Calculated properties

We ran DFT (PBEsol) on trigonal CsCdYF6 (P312) (remark: doubtful: two programs disagree under PBEsol) and found that its second-order elastic constant C33 is 21.62 GPa. We ran r2SCAN meta-GGA on tetragonal LaIrAl3 (I4mm) and found that its second-order elastic constant C33 is 170.6 GPa, its second-order elastic constant C44 is 40.30 GPa, its Poisson's ratio (Hill) is 0.319, its aggregate compressional wave velocity V_P is 4.715 km s⁻¹, its shear sound speed (polycrystalline) is 2.433 km s⁻¹ and its Debye temperature Θ_D from the average sound velocity is 297.8 K. When tetragonal magnesium sulfide (P42/mnm) is calculated with DFT (PBEsol), the second-order elastic constant C33 is 93.83 GPa, the second-order elastic constant C44 is 15.67 GPa and the Poisson's ratio (Hill) is 0.427. We ran HSE06 hybrid DFT on rhombohedral In2CO (R-3m) and found that its second-order elastic constant C33 is 261.1 GPa, its second-order elastic constant C44 is 37.36 GPa, its Poisson's ratio (Hill) is 0.349, its aggregate compressional wave velocity V_P is 5.277 km s⁻¹, its shear sound speed (polycrystalline) is 2.538 km s⁻¹ and its Debye temperature Θ_D from the average sound velocity is 347.3 K.